Computed values

formula & symmetry & functional & result \\
\hline
KBeBO3 & Cc & r2SCAN+rVV10 & volume 13.3 Å³/atom \\
Sc4Zr4Pt7Cu & P-43m, No. 215 & r²SCAN & width of the hyperbolic range of photon energy 0.00 eV; chroma C* 34; lightness L* 77; redness a* -2; yellowness b* 34; least plasma energy over polarisations 5.23 eV \\
Au4GaSn3Sb & R3m & r2SCAN+rVV10 & density 11.07 g/cm³; cohesive energy 3.58 eV/atom; states at Fermi level 0.379 per eV per atom \\
MgHgCd & P4mm, No. 99 & PBEsol & density 9.03 g/cm³; states at Fermi level 0.32 per eV per atom \\
Ca3SnN & Pnma & r2SCAN+rVV10 & density 3.51 g/cm³; energy above competing phases 22 meV/atom; cohesive energy 3.95 eV/atom; states at Fermi level 0.10 per eV per atom \\
corundum-type Ti2O3 & - & r2SCAN+rVV10 & plasmonic quality −ε1/ε2 at 633 nm 0.51; reflectance at 633 nm 57 %; contrast of the reflectance between polarisations at 633 nm 1 points \\
RhPo3 & Pnma, No. 62 & r2SCAN+D4 & net moment 0.00 μB/atom \\
Ti7Ru4Cu4 & I4/mmm, No. 139 & PBE & spin polarisation of the current, negative for the minority spin 0.0 %; ratio of the middle to the lowest plasma frequency 3.6 \\
Ca2CuN2 & I4/mmm, No. 139 & r²SCAN & share of sunlight that a flat surface absorbs 72 %; transmittance of daylight through a film 200 nm thick 18 % \\
HoAl3 & Pm-3m, No. 221 & r²SCAN & energy of formation -0.45 eV/atom \\
PbReO4Cl & Pmn2_1, No. 31 & r2SCAN+rVV10 & energy of formation -1.71 eV/atom \\
Tc2AlSi & Fm-3m & PBE & net moment 0.00 μB/atom \\